Computed values

| formula | space group | case | theory | remark | result |
|---|---|---|---|---|---|
| MAX-phase Ta2GaC | - | - | DFT-r2SCAN | - | mean atomic volume 14.2 Å^3/atom |
| C18H16Cl2N4Pd | P-1, No. 2 | under 1.5 GPa pressure | r²SCAN+D3(BJ) | doubtful | electron effective mass m* 8.02 m₀ |
| Cd7ZnSeTe7 | R3m | - | DFT-PBEsol | - | mean atomic volume 32.7 Å^3/atom |
| RuBi6O12 | R-3 | - | DFT-r2SCAN | - | mean atomic volume 15.0 Å^3/atom |
| Ga2AlB2P5 | R3m, No. 160 | - | PET-MAD-S 1.6 (machine-learned potential) | - | mean atomic volume 16.7 Å^3/atom |
| Pb4Zn2Se5Te | P-3m1, No. 164 | - | vdW-DF3-opt2 | - | density of states within about 0.4 eV of the Fermi energy 0.096 states/eV per atom |
| PdTeO3 | P21/m, No. 11 | - | GW (G0W0@r²SCAN) | - | onset energy of strong light absorption (abs. coeff. 10/μm) 3.020 eV; spectral reflectance at 589 nm 18.48 %; refractive index at 589 nm 2.508; imaginary part of the refractive index at 589 nm 0.007; refractive index at 193 nm 2.189; imaginary part of the refractive index at 193 nm 1.156 |
| Ba3SrMg2Si4O14 | Cm, No. 8 | +2% uniaxial strain parallel to [010] | DFT-r2SCAN | - | strain energy per atom 2.249 meV per atom; uniaxial stress σ (positive in tension) 2.607 GPa |